Task: estimate the r²SCAN result for Hf2PdSi2(100) surface (Immm) (5.7 Å film).
Answer: density of states within about 0.2 eV of the Fermi level 0.589 states/eV per atom

Task: estimate the HSE result for the (101) surface of Nb3Si2 (P4/mbm) (9.3 Å film).
Answer: density of states within about 0.2 eV of the Fermi level 0.432 states/eV per atom

Task: estimate the GGA-PBEsol result for the (101) surface of Nb2Rh (I4/mcm) (4.0 Å film).
Answer: work function 4.23 eV

Task: estimate the HLE17 result for SrAuAs(110) surface (I4_1md) (7.7 Å film).
Answer: ionization potential 4.60 eV

Task: estimate the r²SCAN+rVV10 result for Si-site Pd in epsilon-FeSi-type nickel monosilicide (1 in 16).
Answer: density of states within about 0.4 eV of the Fermi level 0.292 states/eV per atom

Q: What does SOGGA give for Fe2Co5 (C2/m)?
A: The calculated band gap is 0.00 eV.

Task: estimate the GGA-PBEsol result for Ba2N2F (C2/c).
Answer: formation energy -1.63 eV per atom

Task: estimate the PET-MAD-S 1.6 (machine-learned potential) result for a neutral Nb vacancy in TiNbMo2 (Fm-3m) (32-atom cell, from the pure elements).
Answer: formation energy 3.84 eV